L21 SnCo2Mn by TM -> density of states within about 0.2 eV of the Fermi level 0.337 states/eV per atom, mean Fermi velocity 5.224 10⁵ m/s, spin polarisation near the Fermi level 80.71 %, largest spin moment on one atom 3.159 μB; vs lab value: ordered moment = 3.6 μB (L2_1, for Mn)
tetragonal rubidium tetrachloromanganate(II) (Rb2MnCl4) (I4/mmm) by DFT-LDA -> calculated band gap 0.00 eV
trigonal CoPtPd2Si5 (cobalt platinum palladium silicide) (P3m1), +1.5% uniaxial strain parallel to [0001] by rev-vdW-DF2 -> density of states within about 0.2 eV of the Fermi level 0.370 states/eV per atom
monoclinic Zr-Mn compound Zr7Mn2 (C2/m) by DFT (PBEsol) -> calculated band gap 0.00 eV
rhombohedral Cu2Cr3TaS8 (copper chromium tantalum sulfide) (R-3m), collinear up-up-down state by HISS (remark: doubtful) -> calculated band gap 0.39 eV
hexagonal Sc-Co-Fe compound Sc2Co3Fe (P63/mmc) by DFT (PBEsol) -> bulk modulus 145 GPa
KSbCl4 (C2/m) by rev-vdW-DF2 -> hole mass (harmonic mean over directions) 1.421 m_e, shear modulus (Hill average) 8.40 GPa, Young's modulus (Hill average) 21.44 GPa, Poisson's ratio (Hill average) 0.277
pyrochlore lanthanum zirconate, +2% biaxial strain in (001), no Poisson relaxation by HSE06 hybrid DFT (remark: doubtful) -> hole mass (harmonic mean over directions) 0.809 m_e
NaLi2Ba3SbBi2 (Amm2) by HSE06 hybrid DFT -> calculated band gap 1.16 eV
Cu2GeSe3 (Fdd2), at 4 GPa by r2SCAN meta-GGA -> density of states within about 0.4 eV of the Fermi level 0.102 states/eV per atom
monoclinic C6Br4S4 (P21/c) by r2SCAN+D3(BJ) -> calculated smallest direct gap 1.280 eV
trigonal V2WS2Se4 (P3m1), under +3% shear between [11-20] and [1-100] by rev-vdW-DF2 -> magnetic moment 0.19 μB per atom
NiIn5 (I4/mcm), -1.5% biaxial strain in the (001) plane by DFT (PBEsol) -> volume 21.2 Å³ per atom
Mn8Sn (I4/mmm) by DFT (PBEsol) -> formation energy 0.04 eV per atom
orthorhombic Mg-Ir-Rh-Zn compound Mg2IrRhZn4 (Amm2) by PET-OMAD-S (machine-learned potential) -> lowest optical phonon at the zone centre (negative if imaginary) 56.33 cm⁻¹
orthorhombic Ba-Sr-Co-Pd compound Ba4Sr6CoPd (Pmmm) by DFT (PBEsol) -> volume 46.5 Å³ per atom